DFT results

W$_{3}$Cu$_{2}$ [I4/mmm, No. 139]
functional: hybrid DFT (HSE06)
calculated E$_{g}$: 0.00 eV

Sr4Au4As3P [Imm2], -1% biaxial strain in the (001) plane
functional: hybrid DFT (HSE06)
calculated E$_{g}$: 0.68 eV